Calculated properties

| Crystal | Case | Functional | Remark | Threshold Xe ion energy for any lasting displacement damage [eV] | E_min of electrons to transfer E_d (any surviving defect) [keV] |
|---|---|---|---|---|---|
| tungsten diselenide (WSe2) | W knock-on, 2H, 6-fold Se-coordinated, 150 atoms at 0 K, r2SCAN+rVV10 cell, knock-on direction ~3° off [-1010], 38° off a bond direction, 1.6 Å miss distance to the W atom 2.9 Å downstream | r2SCAN molecular dynamics | not checked against measurements; from the kinematics of one head-on collision with a free atom | 42.2 | 1430 |